Simulation summary

Within DFT-HSE06, HfMoO5 (C2/c) (remark: doubtful: it relaxed to a cell whose proportions differ from the given one's by over 8%) is found to have an atomic volume of 17.2 A^3/atom.